Calculated properties

Crystal, Space group, System, Functional, Remark, Result
AlB2-type MgB2, P6/mmm, "Cu substituting for Mg, 6.25% Cu", GGA-PBEsol, -, density of states N(E) averaged over approximately EF ± 0.4 eV 0.233 states/eV per atom
monoclinic Ta₃GeSi₅, C2, -, GGA-PBEsol, -, ΔEf -0.52 eV per atom
orthorhombic Nb₃Ru, Immm, -, GGA-PBEsol, -, cell volume per atom 16.4 Å³ per atom
monoclinic Ta₃NbMoS₁₀, Cm, "selenium-on-sulfur substitution (Se(S)) (site 7 of 10), site fraction 1/30", r²SCAN+D3(BJ), -, lattice parameter along the a axis 5.712 angstrom; b-axis lattice constant 3.298 angstrom; lattice parameter c 30.53 angstrom; average bond length at the dopant site (3 nearest neighbors) 2.587 angstrom; ΔV_atom/V_atom 0.458 %
rhombohedral NaYTl₂Cl₆, R3̄, -, HSE, -, calculated largest eigenvalue gap in the neighborhood of the Fermi level 5.311 eV; calculated E_gap (HOMO-LUMO) 5.311 eV
hexagonal LaIr₃Zn₂, P6/mmm, "neutral zinc self-interstitial (Znᵢ), 36-site supercell", vdW-DF-C09, -, density of states N(E) averaged over approximately EF ± 0.4 eV 0.716 states/eV per atom
InAl4N5, I-4, -, HSE, -, lattice parameter along the a axis 7.072 angstrom; lattice parameter c 4.494 angstrom; ρ 4.326 g/cm³; mean nearest-neighbor separation 1.914 angstrom; minimum interatomic distance 1.887 angstrom
tetragonal HfCo₄Ge₆(001) surface, I4̄2m, slab thickness = 8.5 Å, HSE, doubtful: it includes the strain energy of another functional's geometry, γ_surf 1.47 J/m^2
monoclinic Mo₃Al₈, C2/m, "lithium-on-aluminum substitution (Li(Al)) (site 4 of 4), site fraction 1/24", TM, -, density of states N(E) averaged over approximately EF ± 0.4 eV 0.318 states/eV per atom
K2NiO2, I4/mmm, "(110) surface, 5.5 Å film", LDA+U, -, ionization potential 4.17 eV
Hf5NbN6, R32, "Sn substituting for Hf (site 2 of 2), 10% Sn", r²SCAN+SOC, -, density of states N(E) averaged over approximately EF ± 0.4 eV 0.281 states/eV per atom
In4Al3P7, R3m, "neutral P-on-Al antisite (site 2 of 3), 42-atom cell", HSE, -, calculated largest eigenvalue gap in the neighborhood of the Fermi level 0.845 eV; calculated E_gap (HOMO-LUMO) 0.845 eV